With HSE03, we obtain for triclinic GaInAsP in P1, #1 a theoretical band-gap energy of 0.8 eV. With DFT (PBEsol), we obtain for trigonal Mo2NbCN2 in P3m1, #156 an average volume per atom of 10 Å3/atom. Calculations on CsInS3 in P21/c with DFT (PBEsol) yield an electron band mass of 0.59 m₀. With DFT (r2SCAN), we obtain for Pd2Ni3 in C2/m (spins alternating (010) planes) an average volume per atom of 13 Å3/atom. Calculations on rhombohedral TaAlCSi in R3m, #160 (with the lattice vectors of HfTaCSi) with DFT (r2SCAN) yield an electronic density of states near the Fermi level (within about 0.2 eV) of 0.314 states/eV per atom and an average Fermi velocity of 6.007 10⁵ m/s. Calculations on vacancy-ordered double perovskite TiRb2Cl6 with hybrid DFT (HSE06) yield a theoretical direct gap Eg,dir of 3.554 eV. When unstrained SiC (cubic, F-43m) is measured, the smallest direct gap is 6.0 eV (300 K). Calculations on 3C-SiC in F-43m (+2.25% biaxial strain in the (110) plane, other dimensions held) with HSE06@PBE yield a theoretical direct gap Eg,dir of 5.449 eV. Calculations on MgPb in Pmma with DFT (PBEsol) yield a lattice constant a of 5.334 Å, a lattice parameter b of 3.544 Å, a c of 5.334 Å, a mass density of 7.623 g/cm³, an average nearest-neighbor distance of 3.201 Å and a min. Mg–1NN distance of 3.201 Å. Calculations on orthorhombic rubidium vanadium chromium oxide (RbVCrO6) in Imma, #74 (at 2 GPa) with r2SCAN+rVV10 yield an average volume per atom of 13 Å3/atom. Calculations on monoclinic cobalt vanadium silicide (CoVSi2) in P21, #4 with DFT (PBEsol) yield a theoretical band-gap energy of 0.0 eV. With DFT (PBE), we obtain for tetragonal lead zirconium oxide (PbZrO3) in P4mm, #99 (-2.25% biaxial strain in (001), no Poisson relaxation) an E_strain of 15.47 meV/atom and a mean biaxial stress (tension positive) of -7.331 GPa. With HSE06@PBE, we obtain for rhombohedral ZnHgC2O6 in R-3, #148 a theoretical direct gap Eg,dir of 4.132 eV. With DFT (PBE), we obtain for tetragonal Ga4PBi2Sb in I-42m, #121 (uniaxial [001] strain of +1.5%) an E_strain of 1.042 meV/atom and a uniaxial tensile stress (negative in compression) of 0.783 GPa. Calculations on cubic intermetallic Rh2Bi in Fm-3m, #225 with rSCAN yield an average volume per atom of 20 Å3/atom. With DFT-LDA, we obtain for monoclinic magnesium zinc oxide (Mg3Zn5O8) in Pm, #6 (Pm site ordering, fraction of unlike pairs = 46%) a theoretical direct gap Eg,dir of 1.575 eV. With rev-vdW-DF2, we obtain for trigonal iron iodide (FeI2) in P-3m1, #164 a net spin moment of 1.3 Bohr magnetons per atom.